At the HSE06 level, Mg replacing In near the interface of an amorphous HfO2 layer on amorphous In3GaZn2O8 (1.1 Å into the amorphous In3GaZn2O8 from interface 2, at a site bonded to 6 O) (remark: one site in one model; shallow levels aren't counted) shows a lowest-formation-energy charge state with the Fermi level at the valence band edge of amorphous In3GaZn2O8 of 1 e and a stable charge q with the Fermi energy at the amorphous In3GaZn2O8 conduction-band edge of -1 e.